First-principles data

With RPBE//rev-vdW-DF2, we obtain for RhH(PF₃)₄(a) → RhH(PF₃)₃(a) + PF₃(a) on Rh(111) precovered with 5.7 × 10¹⁴ NH/cm² (1.57 nm² cell) (remark: any barrier to entering the layer is left out) an energy of the transition state relative to the gas-phase reactant of 2.13 eV.